## Rh12Pt2As7 (R-3)
r²SCAN results
density: 10.94 g/cm³
energy above competing phases: -4 meV/atom
cohesive energy: 5.11 eV/atom
states at Fermi level: 0.29 per eV per atom

## WNaCsOF6 (Cmc21)
r²SCAN results
density: 4.84 g/cm³
energy above competing phases: -33 meV/atom
cohesive energy: 4.78 eV/atom

## Pb3O2(OH)2 (P-421c)
vdW-DF-cx results
density: 7.76 g/cm³
energy above competing phases: 5 meV/atom
measured: density 7.592 g/cm³ (given as specific gravity)

## GdYBi16As6Te18 (P1)
r²SCAN+rVV10 results
density: 7.57 g/cm³
cohesive energy: 2.97 eV/atom

## ThCr4La11N20 (P422)
r²SCAN results
density: 7.08 g/cm³
energy above competing phases: 15 meV/atom
cohesive energy: 5.82 eV/atom
states at Fermi level: 0.19 per eV per atom

## Hf12K5N18 (P2/m)
r²SCAN results
density: 8.58 g/cm³
energy above competing phases: 35 meV/atom
cohesive energy: 6.36 eV/atom
states at Fermi level: 0.32 per eV per atom

## Ti2CBi (Pmmn), spin polarisation off
r²SCAN+rVV10 results
density: 7.47 g/cm³
cohesive energy: 5.70 eV/atom
states at Fermi level: 0.358 per eV per atom

## Zr2Y5N6F2 (R-3m)
r²SCAN results
density: 6.04 g/cm³
energy above competing phases: 37 meV/atom
cohesive energy: 6.51 eV/atom
states at Fermi level: 0.21 per eV per atom